{"compound": "Ag2Cu7(11-20) surface", "space_group": "No. 148", "system": "6.8-Å-thick slab", "method": "r²SCAN", "mean distance to the nearest neighbour [Å]": 2.486, "distance between the film's outermost nuclei [Å]": 5.610, "shortest distance between two atoms [Å]": 2.422}
{"compound": "TiAuAl2", "space_group": "No. 123", "system": "neutral vacancy on the aluminum sublattice, 32-atom supercell, referenced to the pure elements", "method": "r2SCAN+SOC", "formation energy [eV]": 2.11}
{"compound": "CaNiN", "space_group": "P42/mmc", "system": "Mg substituting for Ni, 1 in 8", "method": "GGA-PBEsol", "substitution energy [eV]": 0.90}
{"compound": "CoCu2Al4", "space_group": "No. 166", "method": "GGA-PBEsol", "lattice constant a [Å]": 2.753, "lattice constant c [Å]": 42.51}